formula & symmetry & theory & result \\
\hline
Ba6AgAu2N & R3 & r2SCAN & average Bader charge of Ba 1.05 e; average Bader charge of Ag -1.21 e; average Bader charge of Au -1.61 e; average Bader charge of N -1.89 e \\
triclinic MoHg3Se2F6 & P-1 & r²SCAN+U & average Bader charge of Hg 0.68 e; average Bader charge of Mo 2.62 e; average Bader charge of Se -0.13 e; average Bader charge of F -0.73 e \\
monoclinic C13H11N & P21 & r²SCAN+rVV10 & average Bader charge of C 0.03 e; average Bader charge of H 0.08 e; average Bader charge of N -1.30 e \\
rhombohedral Sn4PdRh2 & R-3m & r2SCAN & average Bader charge of Rh -0.86 e; average Bader charge of Pd -0.59 e; average Bader charge of Sn 0.58 e \\
Ba2TiS4 & P21/c & r²SCAN+rVV10 & average Bader charge of Ba 1.50 e; average Bader charge of Ti 1.78 e; average Bader charge of S -1.20 e \\
orthorhombic AuNbB & Cmcm & r2SCAN & average Bader charge of Nb 1.39 e; average Bader charge of Au -0.55 e; average Bader charge of B -0.84 e \\
monoclinic Ba(ClO3)2·H2O & C2/c & r2SCAN & average Bader charge of Ba 1.74 e; average Bader charge of H 0.62 e; average Bader charge of Cl 2.19 e; average Bader charge of O -1.05 e \\
monoclinic gadolinium aluminum borate & C2 & r2SCAN & average Bader charge of Gd 2.24 e; average Bader charge of Al 2.61 e; average Bader charge of B 2.43 e; average Bader charge of O -1.65 e \\
RaCuScS3 & Cmcm & r2SCAN & average Bader charge of Ra 1.52 e; average Bader charge of Cu 0.44 e; average Bader charge of Sc 1.87 e; average Bader charge of S -1.28 e \\
Ca4Mn2Al2O11 & Fmmm & r²SCAN+U & average Bader charge of Ca 1.59 e; average Bader charge of Mn 2.00 e; average Bader charge of Al 2.57 e; average Bader charge of O -1.41 e \\
tetragonal Ag3Sr5 & I4/mcm & r2SCAN & average Bader charge of Sr 1.14 e; average Bader charge of Ag -1.85 e \\
monoclinic Pt2Pd8Sb & C2/m & r2SCAN & average Bader charge of Pd -0.05 e; average Bader charge of Pt -0.19 e; average Bader charge of Sb 0.75 e \\
tetragonal Sn6ScLa & P4/mmm & r2SCAN & average Bader charge of La 1.35 e; average Bader charge of Sc 1.45 e; average Bader charge of Sn -0.47 e \\
orthorhombic CuRhSr2 & Amm2 & r2SCAN & average Bader charge of Sr 1.24 e; average Bader charge of Rh -1.58 e; average Bader charge of Cu -0.90 e \\
MgPd7Sb2As2 & I4/mmm & r2SCAN & average Bader charge of Mg 1.62 e; average Bader charge of Pd -0.40 e; average Bader charge of Sb 0.41 e; average Bader charge of As 0.16 e \\
tetragonal Ir3Rh12Ni & P4/mmm & r2SCAN & average Bader charge of Ni 0.25 e; average Bader charge of Rh 0.02 e; average Bader charge of Ir -0.16 e \\
Zr2Au6In & C2/m & r2SCAN & average Bader charge of Zr 1.83 e; average Bader charge of Au -0.74 e; average Bader charge of In 0.80 e \\
orthorhombic La4SrSb5 & Immm & r²SCAN+rVV10 & average Bader charge of Sr 1.40 e; average Bader charge of La 1.59 e; average Bader charge of Sb -1.55 e \\
TiAs2 & Pnnm & r2SCAN & average Bader charge of Ti 1.43 e; average Bader charge of As -0.71 e \\
monoclinic Cu8Rb3S6 & C2/m & r2SCAN & average Bader charge of Rb 0.80 e; average Bader charge of Cu 0.43 e; average Bader charge of S -0.97 e \\
triclinic Sn2Ga4In3 & P-1 & r2SCAN & average Bader charge of In 0.12 e; average Bader charge of Ga -0.09 e; average Bader charge of Sn 0.01 e \\
YZn4 & Cmcm & r2SCAN & average Bader charge of Y 1.71 e; average Bader charge of Zn -0.43 e \\
Ni3AlB & P63/mmc & r2SCAN & average Bader charge of Ni -0.56 e; average Bader charge of Al 1.81 e; average Bader charge of B -0.13 e \\
β-manganese selenide & - & r2SCAN & average Bader charge of Mn 1.13 e; average Bader charge of Se -1.13 e \\